Calculations on a neutral vanadium-on-Ru antisite defect in tetragonal VRuCoGa in P4mm, tetragonal (periodic cell with 32 atoms) with r²SCAN (remark: doubtful) yield a N(E) within ~0.4 eV of E_F of 0.543 states/eV per atom, a spin polarization around the Fermi energy of 57.78 %, a net spin magnetic moment per cell of 7.023 μB and a largest on-site spin moment of 1.092 μB.

Calculations on monoclinic Sn5Ge4Si in C2, monoclinic with PBEsol (remark: doubtful: it relaxed to a cell whose proportions differ from the given one's by over 8%) yield a N(E) within ~0.4 eV of E_F of 0.113 states/eV per atom.

Calculations on Sr2MnPt3Si4 in C222 with HSEsol yield a N(E) within ~0.4 eV of E_F of 0.344 states/eV per atom, a spin polarization around the Fermi energy of 5.32 % and a largest on-site spin moment of 4.064 μB.

Calculations on hexagonal Sc3Pd2In3 in P-62m, hexagonal with HSE06 yield a N(E) within ~0.4 eV of E_F of 0.467 states/eV per atom.

Calculations on Ni substituting for Pd in Ti6PdSb in Pm-3 (1 in 4) with MS0 yield a N(E) within ~0.4 eV of E_F of 1.059 states/eV per atom.

Calculations on a substitutional vanadium impurity at the Mo site in orthorhombic MoPt2Si3 in Pmc2_1, orthorhombic (substitution level 1/4) with vdW-DF3-opt1 yield a N(E) within ~0.4 eV of E_F of 0.216 states/eV per atom.

Calculations on a neutral vacancy on the Co sublattice (site 4 of 4) in rhombohedral Mn4Co8GaSi3 in R-3m, rhombohedral (periodic cell with 48 atoms) with PBEsol yield a N(E) within ~0.4 eV of E_F of 0.441 states/eV per atom, a spin polarization around the Fermi energy of 73.67 %, a net spin magnetic moment per cell of 54 μB and a largest on-site spin moment of 2.933 μB.

Calculations on a substitutional N impurity at the C site (site 5 of 7) in rhombohedral Hf2Ta2V3C7 in R3m, rhombohedral (14.3% N doping) with r2SCAN+SOC yield a N(E) within ~0.4 eV of E_F of 0.364 states/eV per atom.

With vdW-DF-cx, we obtain for cubic MgSc3O in Pm-3m, cubic a N(E) within ~0.4 eV of E_F of 0.729 states/eV per atom.

Calculations on a substitutional Bi impurity at the Sb site in hexagonal Zr5Sb3Se in P6_3/mcm, hexagonal (substitution level 1/12) with MS-PBEl yield a N(E) within ~0.4 eV of E_F of 0.577 states/eV per atom.

Calculations on Pd2InPb3 in Fmm2 with r²SCAN yield a N(E) within ~0.4 eV of E_F of 0.404 states/eV per atom and a mixing energy relative to PdIn2 and PdPb2 in the I4/mcm structure of 9.617 meV/atom.

With HSE06, we obtain for neutral O at an interstitial site in orthorhombic TaCo2B4 in Immm, orthorhombic (periodic cell with 35 atoms) a N(E) within ~0.4 eV of E_F of 0.231 states/eV per atom.